Simulation summary

an isolated pair of neutral Hf and Pt atoms, lowest electronic state found
functional: scalar-relativistic r2SCAN
energy of the next electron configuration found above the lowest (1.6 Å apart): 0.31 eV
energy of the next electron configuration found above the lowest (1.8 Å apart): 0.31 eV
energy of the next electron configuration found above the lowest (2 Å apart): 0.28 eV

pair of neutral S and Y atoms in vacuum, lowest-energy electronic solution found
functional: scalar-relativistic r2SCAN
energy of the next electron configuration found above the lowest (1 Å apart): 0.60 eV
energy of the next electron configuration found above the lowest (1.2 Å apart): 0.27 eV
energy of the next electron configuration found above the lowest (1.3 Å apart): 0.28 eV
energy of the next electron configuration found above the lowest (1.4 Å apart): 0.12 eV

pair of neutral Sc and Rb atoms in vacuum, lowest-energy electronic solution found
functional: scalar-relativistic r2SCAN
energy of the next electron configuration found above the lowest (1.6 Å apart): 0.01 eV
energy of the next electron configuration found above the lowest (1.8 Å apart): 0.17 eV
energy of the next electron configuration found above the lowest (2 Å apart): 0.31 eV
energy of the next electron configuration found above the lowest (2.2 Å apart): 0.41 eV
energy of the next electron configuration found above the lowest (2.4 Å apart): 0.42 eV
energy of the next electron configuration found above the lowest (2.6 Å apart): 0.38 eV

pair of neutral Rb and Te atoms in vacuum, lowest-energy electronic solution found
functional: scalar-relativistic r2SCAN
energy of the next electron configuration found above the lowest (1.1 Å apart): 0.81 eV
energy of the next electron configuration found above the lowest (1.2 Å apart): 0.25 eV
energy of the next electron configuration found above the lowest (1.3 Å apart): 0.29 eV
energy of the next electron configuration found above the lowest (1.4 Å apart): 0.75 eV
energy of the next electron configuration found above the lowest (2.6 Å apart): 0.46 eV

pair of neutral N and Hf atoms in vacuum, lowest-energy electronic solution found
functional: scalar-relativistic r2SCAN
energy of the next electron configuration found above the lowest (0.8 Å apart): 0.14 eV
energy of the next electron configuration found above the lowest (0.9 Å apart): 0.12 eV
energy of the next electron configuration found above the lowest (1 Å apart): 0.48 eV
energy of the next electron configuration found above the lowest (1.1 Å apart): 0.95 eV

pair of neutral La atoms in vacuum, lowest-energy electronic solution found
functional: scalar-relativistic r2SCAN
energy of the next electron configuration found above the lowest (1.6 Å apart): 0.78 eV
energy of the next electron configuration found above the lowest (1.8 Å apart): 0.42 eV
energy of the next electron configuration found above the lowest (2 Å apart): 0.12 eV
energy of the next electron configuration found above the lowest (2.2 Å apart): 0.10 eV
energy of the next electron configuration found above the lowest (2.4 Å apart): 0.21 eV
energy of the next electron configuration found above the lowest (2.6 Å apart): 0.10 eV

pair of neutral Y and Os atoms in vacuum, lowest-energy electronic solution found
functional: scalar-relativistic r2SCAN
energy of the next electron configuration found above the lowest (0.35 Å apart): 0.12 eV
energy of the next electron configuration found above the lowest (0.4 Å apart): 0.95 eV
energy of the next electron configuration found above the lowest (0.45 Å apart): 0.30 eV
energy of the next electron configuration found above the lowest (0.5 Å apart): 0.20 eV
energy of the next electron configuration found above the lowest (0.6 Å apart): 0.48 eV
energy of the next electron configuration found above the lowest (0.7 Å apart): 0.72 eV

pair of neutral Zr and Pb atoms in vacuum, lowest-energy electronic solution found
functional: scalar-relativistic r2SCAN
energy of the next electron configuration found above the lowest (1.4 Å apart): 0.24 eV
energy of the next electron configuration found above the lowest (1.5 Å apart): 0.31 eV
energy of the next electron configuration found above the lowest (1.6 Å apart): 0.75 eV
energy of the next electron configuration found above the lowest (1.8 Å apart): 0.68 eV
energy of the next electron configuration found above the lowest (2 Å apart): 0.03 eV
energy of the next electron configuration found above the lowest (2.2 Å apart): 0.10 eV

pair of neutral He and Cr atoms in vacuum, lowest-energy electronic solution found
functional: scalar-relativistic r2SCAN
energy of the next electron configuration found above the lowest (1.2 Å apart): 0.01 eV
energy of the next electron configuration found above the lowest (1.3 Å apart): 0.25 eV
energy of the next electron configuration found above the lowest (1.4 Å apart): 0.46 eV
energy of the next electron configuration found above the lowest (1.5 Å apart): 0.64 eV
energy of the next electron configuration found above the lowest (1.6 Å apart): 0.79 eV

pair of neutral Ca and Sc atoms in vacuum, lowest-energy electronic solution found
functional: scalar-relativistic r2SCAN
energy of the next electron configuration found above the lowest (1.8 Å apart): 0.14 eV
energy of the next electron configuration found above the lowest (2 Å apart): 0.08 eV
energy of the next electron configuration found above the lowest (2.2 Å apart): 0.18 eV
energy of the next electron configuration found above the lowest (2.4 Å apart): 0.19 eV
energy of the next electron configuration found above the lowest (2.6 Å apart): 0.44 eV
energy of the next electron configuration found above the lowest (2.8 Å apart): 0.40 eV

pair of neutral N and Ag atoms in vacuum, lowest-energy electronic solution found
functional: scalar-relativistic r2SCAN
energy of the next electron configuration found above the lowest (0.5 Å apart): 0.91 eV
energy of the next electron configuration found above the lowest (0.9 Å apart): 0.98 eV
energy of the next electron configuration found above the lowest (1 Å apart): 0.96 eV
energy of the next electron configuration found above the lowest (1.1 Å apart): 0.82 eV
energy of the next electron configuration found above the lowest (1.2 Å apart): 0.77 eV
energy of the next electron configuration found above the lowest (1.3 Å apart): 0.81 eV

pair of neutral C and Nb atoms in vacuum, lowest-energy electronic solution found
functional: scalar-relativistic r2SCAN
energy of the next electron configuration found above the lowest (0.6 Å apart): 0.38 eV
energy of the next electron configuration found above the lowest (0.7 Å apart): 0.66 eV
energy of the next electron configuration found above the lowest (0.9 Å apart): 0.82 eV
energy of the next electron configuration found above the lowest (1 Å apart): 0.21 eV
energy of the next electron configuration found above the lowest (1.1 Å apart): 0.96 eV
energy of the next electron configuration found above the lowest (1.3 Å apart): 0.57 eV